Simulation summary

crystal	space group	case	functional	remark	result
NiSi2	Fm-3m	B on Si's site	r2SCAN + defect scattering theory	not checked against measurements; the real crystal may never be dilute in its defects	residual resistivity in the dilute limit 1.03 μΩ cm per at.%
pentamolybdenum trisilicide	I4/mcm, #140	silicon interstitial (Si$_\text{i}$)	PBEsol + defect scattering theory	not checked against measurements; less reliable, as a host atom has left its site	residual resistivity in the dilute limit (averaged over directions) 63.9 μΩ cm per at.%
CuAl	C2/m	Co on Cu's site, the 4i Cu site whose nearest neighbor is Al at 2.49 Å, cell with β = 125°	LAK + defect scattering theory	not checked against measurements	residual resistivity in the dilute limit (averaged over directions) 5.67 μΩ cm per at.%
MoSi2	I4/mmm	Ir on Mo's site	RPBE + defect scattering theory	not checked against measurements; only the initial slope, as a whole at.% may add far less; may not be converged with the cell's size	residual resistivity in the dilute limit (averaged over directions) 143 μΩ cm per at.%
cobalt disilicide	Fm$\bar{3}$m, #225	phosphorus dopant on a cobalt site (P$_\text{Co}$)	PBEsol + defect scattering theory	not checked against measurements	residual resistivity in the dilute limit 9.94 μΩ cm per at.%
Al$_3$Ni$_2$	P$\bar{3}$m1, #164	silicon dopant on an aluminum site (Si$_\text{Al}$), 1a sublattice of Al	PBEsol + defect scattering theory	not checked against measurements	residual resistivity in the dilute limit (averaged over directions) 1.39 μΩ cm per at.%
Nb	Im-3m	Mn on Nb's site	r2SCAN + defect scattering theory	it's magnetic in only some functionals	residual resistivity in the dilute limit 2.58 μΩ cm per at.%
Al$_3$Ni$_5$	Cmmm, #65	chlorine dopant on a nickel site (Cl$_\text{Ni}$), the 2a Ni site, with the a axis shorter than b	r2SCAN + defect scattering theory	not checked against measurements	residual resistivity in the dilute limit (averaged over directions) 42.2 μΩ cm per at.%; residual resistivity in the dilute limit (along a) 34.8 μΩ cm per at.%; residual resistivity in the dilute limit (along b) 54.0 μΩ cm per at.%; residual resistivity in the dilute limit (along c) 37.7 μΩ cm per at.%
molybdenum	Im$\bar{3}$m, #229	substitutional sulfur impurity (S$_\text{Mo}$)	r2SCAN + defect scattering theory	-	residual resistivity in the dilute limit 8.87 μΩ cm per at.%
tungsten disilicide	I4/mmm, #139	germanium dopant on a silicon site (Ge$_\text{Si}$)	LAK + defect scattering theory	not checked against measurements; only the initial slope, as a whole at.% may add far less; may not be converged with the cell's size	residual resistivity in the dilute limit (averaged over directions) 0.138 μΩ cm per at.%
Al$_3$Hf	I4/mmm, #139	oxygen dopant on an aluminum site (O$_\text{Al}$), D0_22-ordered, aluminum site at Wyckoff 2b	LAK + defect scattering theory	not checked against measurements	residual resistivity in the dilute limit (averaged over directions) 45.8 μΩ cm per at.%
aluminum	Fm$\bar{3}$m, #225	substitutional cadmium impurity (Cd$_\text{Al}$)	RPBE + defect scattering theory	-	residual resistivity in the dilute limit 0.511 μΩ cm per at.%
silver	Fm$\bar{3}$m, #225	substitutional tin impurity (Sn$_\text{Ag}$)	LAK + defect scattering theory	-	residual resistivity in the dilute limit 5.53 μΩ cm per at.%
PtAl	P213	Cl on Al's site	LAK + defect scattering theory	not checked against measurements; only the initial slope, as a whole at.% may add far less	residual resistivity in the dilute limit 198 μΩ cm per at.%
titanium disilicide	Fddd, #70	Ar substituting for Ti in an off-center position, cell axes in order of increasing length a, b, c	RPBE + defect scattering theory	not checked against measurements; a host atom left its site as it relaxed	residual resistivity in the dilute limit (averaged over directions) 39.8 μΩ cm per at.%
Os2Al3	I4/mmm	interstitial Al	LAK + defect scattering theory	not checked against measurements; may not be converged with the cell's size; a host atom left its site as it relaxed; spin-orbit coupling would change it	residual resistivity in the dilute limit (averaged over directions) 40.8 μΩ cm per at.%